InGaZnO4 (amorphous), Ga atom (bonded to 4 O; 2.81 Å from the defect) at an O vacancy holding one H (charge -1; as H on metal; the missing O was bonded to 2 In and 1 Zn; nearest metals In at 2.0 Å, In at 2.1 Å, Zn at 2.4 Å, Ga at 2.8 Å and Ga at 2.9 Å) by HSE06 on r²SCAN geometries (remark: such values missed their lab check; a learned potential made the glass; metals trap two of the electrons, and in HSE06 such forms are almost never as stable as charge +1) → ⁷¹Ga quadrupolar coupling constant C_Q -19.4 MHz
Ru(0001) with O adatoms occupying 25% of the hcp hollow sites in a (2×2) array, reaction Hf(NMe2)4 → Hf(NMe2)3* + NMe2* (Hf(NMe2)4 = tetrakis(dimethylamido)hafnium), 1.01 nm² supercell by optB88-vdW//r²SCAN+rVV10 (remark: not checked against measurements) → reaction energy to the adsorbed products relative to the separated reactants (annealed surface) -2.65 eV
a-SiO2 (4.1 OH/nm²), surface O atom (bonded to H and Si, and to Hf of the adsorbate; donating an H bond to O; 0.8 Å below the adsorbate-free surface's top heavy atom) beside the adsorbed product of the step O-H* + HfCl4 → O-HfCl3* + HCl, surface concentration Γ = 0.69 nm⁻² by r²SCAN ΔSCF on r²SCAN+rVV10 geometries (remark: its lab check passed, but had no case like this; one small patch, and a learned potential made the glass; the surface is metastable, as it has a lower form; the product may have lower forms) → O 1s binding energy (referenced to the vacuum level of the adsorbate-free surface, calibrated to one measured line) 539.58 eV, ΔBE(O 1s) vs. the substrate peak 1.38 eV, O 1s BE shift from the substrate line (initial-state part only) 1.27 eV, screening component of the substrate-referenced oxygen 1s binding-energy shift 0.11 eV
BO* → B* + O* on Mo(110) by r²SCAN+rVV10//rev-vdW-DF2 (remark: not checked against measurements) → reaction energy at infinite separation of the adsorbed species -0.32 eV